With r2SCAN+rVV10 with HSE06 band edges, we obtain for the CaTe(100)/Si2N2O(110) interface a valence offset (film less substrate) of 2.28 eV and a conduction offset (film less substrate) of -2.35 eV.
Calculations on C2/m Al2O3(100) on I-42d AgInSe2(101) with r2SCAN+rVV10 with HSE06 band edges yield a valence offset (film less substrate) of -2.42 eV and a conduction offset (film less substrate) of 3.34 eV.
With r2SCAN+rVV10 with HSE06 band edges, we obtain for the Y2O3(110)/CaF2(110) interface a valence offset (film less substrate) of 2.73 eV and a conduction offset (film less substrate) of -1.08 eV.
With r2SCAN+rVV10 with HSE06 band edges, we obtain for the cubic HfO2(110)/GaAs(110) interface a valence offset (film less substrate) of -2.61 eV and a conduction offset (film less substrate) of 1.52 eV. When the interface of GaAs with HfO2 is measured, the valence band offset is 2.59 eV (GaAs's edge is the higher, film, HR-XPS core-level). When the interface of HfO2 with GaAs is measured, the conduction band offset is 1.9 eV (in size).
With r2SCAN+rVV10 with HSE06 band edges, we obtain for the ScAlN2(100) [wurtzite (11-20)]/InN(10-10) interface a valence offset (film less substrate) of -0.562 eV and a conduction offset (film less substrate) of 2.96 eV.
Calculations on the LuN(100)/GaAs(110) interface with r2SCAN+rVV10 with HSE06 band edges yield a valence offset (film less substrate) of 0.721 eV and a conduction offset (film less substrate) of 0.479 eV.
With r2SCAN+rVV10 with HSE06 band edges, we obtain for the trigonal La2O3(0001)/RuAl2(001) interface a valence offset (film less substrate) of -3.58 eV and a conduction offset (film less substrate) of 1.10 eV.
With r2SCAN+rVV10 with HSE06 band edges, we obtain for the Li2ZrF6(10-10)/trigonal SiO2(01-11) interface a valence offset (film less substrate) of -1.44 eV and a conduction offset (film less substrate) of -0.324 eV.